Calculated properties

Se for Si in the film (site 12, with 6 Ti and 1 Si as neighbours) at a contact of amorphous Ti0.50Si0.50 on Si, sample 21 by PET-MAD (a learned potential, unrelaxed) → segregation energy ΔE_seg vs. bulk -1.21 eV
the insertion of Al(NH2) into H3Si-OH by OrbMol (a learned potential, on PBE0 structures) → activation barrier for insertion 44.35 kJ/mol, E(products) − E(reactants) -136.74 kJ/mol
Ga for Ge in the film (site 11, with 5 Ti, 2 Ge and 1 Si as neighbours) at a contact of amorphous Ti0.50(Si,Ge)0.50 on Si0.5Ge0.5, sample 11 by HSE06 + spin-orbit coupling → segregation energy ΔE_seg vs. bulk -0.708 eV, electron Schottky barrier shift Δφ_Bn 0.0193 eV
S replacing Ge in layer 2 at an amorphous Ti0.50(Si,Ge)0.50 contact to Si0.5Ge0.5 (sample 1, site 4, nearest neighbours: 1 Ti, 2 Ge, 2 Si) by PET-MAD (a learned potential, unrelaxed) → segregation energy ΔE_seg vs. bulk -0.579 eV
Mo Σ3(111) GB with interstitial S at site 1 and S substituting for Mo at the tight site by r²SCAN (CP2K, on a learned potential's structure, mesh ang: 28, transmission mesh ang: 130) → resistance-area product 2.147 fΩ m²
surface oxygen on a monolayer Pd film on Ru(0001) after 30 × 10⁻⁶ Torr·s of O2 at 400 K by PET-MAD (a learned potential) → ΔE_ads for the last O atoms to adsorb -1.04 eV, mean E_ad of atomic oxygen -1.40 eV
a (10-13) grain boundary in Ru, second form, with C in hole 1 and S for its roomy atom and S for its tight atom by PET-MAD (a learned potential) → segregation energy per defect -0.864 eV, grain boundary formation energy -0.947 J m-2, excess volume per unit area 1.42 angstrom
B_Si at the a-Ti0.33(Si,Ge)0.67/Si0.5Ge0.5 contact (sample 4, plane 4, site 2, neighbours: 3 Ge, 1 Si) by r²SCAN (VASP, relaxed) → segregation energy ΔE_seg vs. bulk -0.256 eV, electron Schottky barrier shift Δφ_Bn 0.686 eV, ΔV on dopant incorporation -10.1 Å3
a Σ3(112) grain boundary in Cu with its roomy atom taken out by PET-MAD (a learned potential, grain ang: 20, relaxed ang: 15) → segregation energy per defect -1.06 eV, grain boundary formation energy 0.781 J m-2, excess volume per unit area 0.122 angstrom
oxygen adlayer on an Ir(111) slab strained by +2.5% by the mean of r²SCAN and BEEF-vdW → O chemisorption energy at 1/4 ML -1.80 eV, O adsorption energy (θ = 1/4 → 1/2 ML) -1.41 eV, differential O adsorption energy from 1/2 to 1 ML -0.724 eV, change in surface work function upon adsorption of 1/4 ML 0.10 eV, O–surface stretching frequency at 1/4 ML 438 1/cm, ΔE for exchanging the top two layers in the presence of oxygen 0.00 eV/atom
2-fold supercell of the Σ3(112) tungsten grain boundary with sulfur in interstice 1 and oxygen replacing the host atom at the spacious site by LDA (CP2K, on a learned potential's structure) → resistance-area product 1.748 fΩ m²
Si⁰–Si²⁺–CH2 hop of a single oxygen atom, with CH2 in place of a bridging oxygen, at the model A Si(001)–SiO2 boundary (no. 10, Si–Si = 2.37 Å, Si–O–Si = 138°) by PET-MAD (a learned potential) → ΔE of the hop 1.75 eV, migration barrier height ΔE_m 4.29 eV